First-principles data

triclinic HgZnCdSSe2 in P1 | HSE | mean atomic volume: 25.9 Å3/atom
tetragonal MgSc2Ir in P4/mmm, (110) slab, 4.4 Å film | PET-OMAD-S (machine-learned potential) | surface energy σ: 1.09 J/m^2
rhombohedral InBiO2 in R-3m, (11-20) slab, 8.4 Å film | r²SCAN | average DOS within approximately ±0.2 eV of the Fermi level: 0.259 states/eV per atom
Sc3NO3 in P21/m | GGA-PBEsol | bulk elastic modulus: 186 GPa
monoclinic InAl7N8 in Cm, neutral Al vacancy (site 2 of 5), 32-atom cell | GGA-PBEsol (remark: doubtful: the moment doesn't fit the electron count, so bands are partly filled on this k-mesh) | total magnetic moment per cell: 1.876 μB | highest spin moment of any atom: 0.427 μB
tetragonal silver orthosilicate in P42/n, (001) slab, 9.3 Å film | r²SCAN | E_vac − E_CBM: 5.69 eV
HfZrSn in P4/nmm, Ge substituting for Sn, 1 in 8 | r²SCAN | substitution energy: -0.57 eV
monoclinic PbCd3S4 in Cm, (010) slab, 8.4 Å film | HISS+SOC | ionisation energy: 5.96 eV
InSnSb in P63mc, (11-20) surface, 4.2 Å film | DFT-LDA (remark: doubtful: it includes the strain energy of another functional's geometry) | surface energy σ: 0.48 J/m^2
orthorhombic Fe6Ga4Si3Ge5 in Amm2 | HSE | average DOS within approximately ±0.4 eV of the Fermi level: 0.178 states/eV per atom
α-quartz GeO2 in P3121 | mBEEF | calculated widest gap in the density of states around EF: 4.155 eV | calculated energy of the lowest unoccupied state relative to the highest occupied state: 4.155 eV; vs experiment: band gap = 6.6 eV (hexagonal, quartz type)
orthorhombic Ir2Ni in Pnma, (001) slab, 7.9 Å film | HISS | vacuum work function: 5.06 eV